Calculations on HN(CH3)2 adsorbed on Mo(110) with rev-vdW-DF2 yield a shortest adsorbate-to-substrate N–Mo bond distance of 2.33 angstrom and an intramolecular C–N bond length of the adsorbed species of 1.48 angstrom.